Calculated properties

At the HSE06 level, ordered Ba0.25Sr0.25Ca0.5S (space group Imma) shows a calculated smallest direct gap of 3.12 eV and a calculated electronic band gap Eg with SOC included of 3.09 eV.